{"compound": "Co₇Ni₃", "space_group": "Amm2", "method": "DFT-PBEsol", "density [g cm⁻³]": 9.40, "energy above the lowest-energy combination of other phases [meV/atom]": 30, "total DOS at the Fermi energy [per eV per atom]": 1.05}
{"compound": "TiPtZn₂", "space_group": "Fm3̄m", "method": "DFT-r2SCAN", "density [g cm⁻³]": 10.81, "energy above the lowest-energy combination of other phases [meV/atom]": 85, "cohesion energy [eV/atom]": 3.85, "total DOS at the Fermi energy [per eV per atom]": 0.56}
{"compound": "HfPt", "space_group": "P3̄m1", "system": "no spin", "method": "DFT-r2SCAN", "density [g cm⁻³]": 16.96, "cohesion energy [eV/atom]": 7.07, "total DOS at the Fermi energy [per eV per atom]": 0.623}
{"compound": "Ba₃Pd₄Tl₄", "space_group": "Immm", "method": "DFT-r2SCAN", "density [g cm⁻³]": 9.37, "energy above the lowest-energy combination of other phases [meV/atom]": 4, "cohesion energy [eV/atom]": 3.35, "total DOS at the Fermi energy [per eV per atom]": 0.46}
{"compound": "KSmMo2O8", "space_group": "I-4", "method": "DFT-r2SCAN", "density [g cm⁻³]": 5.02, "energy above the lowest-energy combination of other phases [meV/atom]": 16}
{"compound": "V₃Sn", "space_group": "Cmcm", "system": "no spin", "method": "DFT-r2SCAN", "density [g cm⁻³]": 7.36, "cohesion energy [eV/atom]": 4.39, "total DOS at the Fermi energy [per eV per atom]": 0.81}
{"compound": "Ta₈W", "space_group": "I4/mmm", "method": "DFT-r2SCAN", "density [g cm⁻³]": 16.97, "energy above the lowest-energy combination of other phases [meV/atom]": 12, "cohesion energy [eV/atom]": 7.93, "total DOS at the Fermi energy [per eV per atom]": 1.09}
{"compound": "β-Y₂Si₂O₇", "space_group": "C2/m", "observed": "density 4.05 g/cm³ (keiviite, monoclinic, thortveitite group)", "method": "DFT-r2SCAN", "density [g cm⁻³]": 4.01, "energy above the lowest-energy combination of other phases [meV/atom]": -23, "cohesion energy [eV/atom]": 6.91}
{"compound": "LiNiPO₄", "space_group": "Cmcm", "method": "r2SCAN+U", "density [g cm⁻³]": 3.99, "energy above the lowest-energy combination of other phases [meV/atom]": -13}
{"compound": "HfRh", "space_group": "Pm3̄m", "method": "DFT-r2SCAN", "density [g cm⁻³]": 13.63, "energy above the lowest-energy combination of other phases [meV/atom]": 71, "cohesion energy [eV/atom]": 6.82, "total DOS at the Fermi energy [per eV per atom]": 0.86}
{"compound": "Dy₂VO₅", "space_group": "P2₁/c", "method": "r2SCAN+U", "density [g cm⁻³]": 7.05, "energy above the lowest-energy combination of other phases [meV/atom]": 41}
{"compound": "orthorhombic La₂Ti₂O₇", "space_group": "Cmc2₁", "observed": "La2Ti2O7 (monoclinic layered perovskite, P21): density 5.78 g/cm³ (theoretical density from unit cell)", "method": "DFT-r2SCAN", "density [g cm⁻³]": 5.78, "energy above the lowest-energy combination of other phases [meV/atom]": 7, "cohesion energy [eV/atom]": 7.01}